Simulation summary

formula  space group  case  theory  remark  result
As dangling bond bonded to three Ga in the HfO2/GaAs(110) interfacial region  -  1.2 Å into the GaAs from interface 2, the lower (110) face of GaAs against HfO2, total charge 0, reaction: As• + H2O → As-OH + H  HSE06  one path at one site in one model; the released atom ends up bonded, not free; an end point may not be fully relaxed; the end is hardly a minimum; the path dips below its start; not checked against measurements  reaction energy (negative = exothermic) 2.08 eV
amorphous InZnO_x (In/Zn = 1/2)  -  O atom (bonded to 1 In and 3 Zn; 3.69 Å from the defect) at interstitial H (charge +1; as a hydroxyl; nearest metals Zn at 2.2 Å, Zn at 2.5 Å, In at 2.6 Å, In at 2.6 Å and In at 2.8 Å)  HSE06 on r2SCAN geometries  such values missed their lab check; a learned potential made the glass  ¹⁷O quadrupole coupling constant (C_Q) 2.13 MHz
single hydrogen adatom on a bare RuAl(110) surface  -  -  rev-vdW-DF2  -  shortest distance to an Ru atom at the most stable adsorption site 1.81 angstrom; height above the topmost atom of the clean surface at the most stable adsorption site 0.97 angstrom; QTAIM (Bader) charge at the minimum-energy site -0.36 e; absolute Hirshfeld spin moment of the adatom at its most stable site 0.00 Bohr magnetons
the product complex of the gas-phase abstraction Rh(EtCp)(chd) + F → Rh(cyclo[CH2CHCHCHCHCH])(EtCp) + HF  -  doublet; chd: 1,3-cyclohexadiene  PBE0-D3(BJ)//ωB97X-D3(BJ)  not checked against measurements  ΔH(298 K) relative to separated reactants -246.7 kJ mol⁻¹
the gas-phase protolysis ReCl5 + (CH3)3CNH2 → Re((CH3)3CNH)Cl4 + HCl  -  -  PBE0-D3(BJ)//ωB97X-D3(BJ)  the same calculation in ωB97M-V missed its lab check on transition metals' reaction enthalpies; strong spin-orbit coupling is left out  heat of reaction ΔH at 298 K -59.7 kJ mol⁻¹
O vacancy with added 2 H near the interface of SiO2 on Si(001) (model 2)  -  0.2 Å into the amorphous SiO2 from interface 1  HSE06  one site in one model  net spin polarization N↑ − N↓ in charge state +2 0.00 Bohr magnetons
V_O with NH added, near the amorphous HfO2/amorphous In2O3 interface  -  0.0 Å into the amorphous HfO2 from interface 1  r2SCAN  one site in one model; the passivant doesn't stay bonded at the defect; the defect moves or rebonds away from this site; its depth differs with its charge; this method missed its lab check  r(O-H) at charge +5 0.974 angstrom; harmonic-approximation O-H stretch wavenumber ν̃ at q = +5 3580 cm-1; anharmonic O-H stretch wavenumber, charge state +5 3379 cm-1; harmonic ν(O-D) at q = +5 2606 cm-1; anharmonic ν(O-D), q = +5 2499 cm-1
W(001)/orthorhombic Hf0.5Zr0.5O2/W(001) stack  -  W atom (bonded to 1 H at 1.79 Å, 1 O at 2.27 Å and 7 W at 2.64 to 3.28 Å; bonded to the added H; in the electrode's outer plane that the polarization points towards) at interstitial H (1.4 Å outside the electrode's outer plane that the polarization points towards) in a stack  PBEsol ΔSCF on r2SCAN geometries  atoms' shifts narrowly missed their lab check; one small model of the interface  XPS binding-energy shift of W 4f from the same atom's defect-free value 0.11 eV; initial-state W 4f binding energy shift relative to the same atom in the defect-free structure 0.06 eV; final-state contribution to the W 4f core-level shift relative to the same atom without the defect 0.05 eV
Cu (copper)  Fm-3m  palladium as a solute on the (100) face, unreconstructed, with the step along [011], on the vicinal (9 -1 1) surface with terraces 11.4 Å wide, one Pd per 7.6 Å of step, with Pd in place of a step-edge Cu atom  PBEsol  -  vertical position with respect to the bulk-terminated step edge (positive upward) 0.05 angstrom; Δx from the unrelaxed step edge (+x towards the lower terrace) -0.06 angstrom; closest Pd-Cu contact 2.53 angstrom
gas-phase abstraction Rh(EtCp)(CO)2 + H → Rh(cyclo[C(CHCH3)CHCHCHCH])(CO)2 + H2  -  -  ωB97X-D3(BJ)  -  entropy change from separated reactants to the transition state on the doublet potential energy surface at 298 K and 1 bar -97.9 J/(mol K); zero-point vibrational energy contribution to the enthalpy of activation from separated reactants along the doublet path -6.9 kJ mol⁻¹
alpha-gallium nitride  -  Mg-Mn pair (MgGa–MnGa), charge +1, spin 1, about Cs symmetry, nucleus: Mn with 4 N at 1.76 to 1.82 Å, part of the defect and with the most spin  DD-PBE0 on HSE06 geometries  -  N↑ − N↓ in the atom's Voronoi cell 2.062 electrons
bare (110) surface of NiAl  -  ordered monolayer of the phosphonic acid C11H26NO3P (R-PO(OH)2 → RPO3H* + ½ H2, R = 11-aminoundecyl), 4.33 molecules per nm², 1 per cell  rev-vdW-DF2  this kind of calculation missed its lab check; such changes were mostly too negative  work function change upon coating -2.87 eV